1. Cu5Zn (P-62m): r2SCAN meta-GGA average QTAIM charge of Cu -0.05 e, average QTAIM charge of Zn 0.24 e
2. Fr₂NiPo₂ (#71): r2SCAN shifted to the HSE06 gap + SOC calculated absorption onset relative to the band gap 0.43 eV, direct absorption onset at α = 10 μm⁻¹ 1.64 eV
3. HfTiPdCu (#99): r2SCAN meta-GGA color coordinate L* 80, colour parameter a* -6, color parameter b* 2, CIELAB chroma C* 6
4. Ti₂OsPdSb₂ (#122): r2SCAN meta-GGA avg. Bader vol. (Ti) 11.2 Å³, avg. Bader vol. (Os) 24.4 Å³, avg. Bader vol. (Pd) 21.8 Å³, avg. Bader vol. (Sb) 24.2 Å³
5. MgCoMn₃O₈ (#166): HSE06 hybrid DFT calculated direct band gap 2.35 eV
6. CsMnThS₃ (#63): r2SCAN+rVV10 average QTAIM charge of Cs 0.82 e, average QTAIM charge of Mn 0.93 e, average QTAIM charge of Th 2.19 e, average QTAIM charge of S -1.31 e
7. CdSb₂Se₄ (#12): r2SCAN+rVV10 number of electrons in occupied 4d states per Cd atom 10, occupied Cd 4d band centre relative to the VBM -8.57 eV, number of electrons in occupied 5s states per Sb atom 1.9, occupied Sb 5s band centre relative to the VBM -8.54 eV, number of electrons in occupied 5p states per Sb atom 2.5, number of electrons in occupied 4p states per Se atom 4.6
8. CoFeTa4O12 (Cmmm): r2SCAN+U incompressibility 207 GPa
9. La₃Ti₄O₁₂ (#62): r2SCAN+U average volume per atom 12 A^3/atom
10. CsCdZnCl₅ (#15): r2SCAN+rVV10 energy separation ΔE to the next valence band 0.01 eV
11. K₃Tl₂PaSe₆ (#12): r2SCAN+rVV10 N(EF) with SOC 0.24 per eV per atom
12. Ca₂MgIr₂In₃ (#8): r2SCAN meta-GGA ε1 at 633 nm -3.8, ε2 at 633 nm 14